Co3RuSi4 [R3], [1-100] axis strained uniaxially by +1% by revPBE → DOS within ~0.2 eV of EF 0.576 states/eV per atom, degree of spin polarisation around EF -47.66 %, max. atomic spin moment ms 0.278 μB
HfWCSi [R3m] by MACE-MPA-0 (machine-learned potential) → V/N 14.0 Å³ per atom